Computed values

* monoclinic Pd3Ni3Ge2Si2 (space group Cm, No. 8): r²SCAN theoretical energy gap 0.00 eV
* orthorhombic Mo3Co3Pt2 (space group Pmm2, No. 25): r²SCAN (remark: without LO-TO splitting) highest phonon wavenumber at q = 0 (without LO–TO splitting) 274 cm^-1
* triclinic HfZr2CrC4 (space group P1, No. 1), Cm site ordering: HSE06 electronic DOS in a window of about ±0.4 eV centered on the Fermi energy 0.191 states/eV per atom, spin polarisation near the Fermi level 52.05 %, maximum spin magnetic moment on a single atom 2.467 Bohr magnetons
* trigonal Co7Ni2 (space group P-31m, No. 162): MACE-MPA-0 (machine-learned potential) compression modulus 209 GPa